Computed values

Compound  Symmetry  System  Functional  Remark  Result
chalcopyrite BeSiN2  I-42d  interstitial N  r2SCAN with HSE06 band edges  further charges may be stable  (0/-1) charge transition level above the VBM 3.81 eV; (0/-1) charge transition level below the CBM 1.05 eV
ilmenite-type magnesium metastannate  -  interstitial oxygen  HSE06  -  (+2/+1) charge transition level above the VBM 0.34 eV; (+2/+1) charge transition level below the CBM 4.17 eV; (+1/0) charge transition level above the VBM 1.07 eV; (+1/0) charge transition level below the CBM 3.44 eV; (0/-2) charge transition level above the VBM 3.49 eV; (0/-2) charge transition level below the CBM 1.02 eV